* YGeNO2 [Imma, no. 74]: DFT (PBEsol) calculated energy gap 1.61 eV
* zinc-blende GaSb [F-43m], +2.4% shear strain between [001] and [110]: DFT (PBEsol) softest optical mode frequency at q = 0 (negative if unstable) 217.6 cm⁻¹
* YLa2Mg [P4/mmm, no. 123]: HSEsol D(E) averaged from about 0.2 eV below to about 0.2 eV above E_F 1.151 states/eV per atom, ⟨v_F⟩ 3.182 10⁵ m/s
* NBrCl [P-1, no. 2], +2.4% equibiaxial strain in (100): GW (G₀W₀@HSE06) calculated smallest direct gap 5.076 eV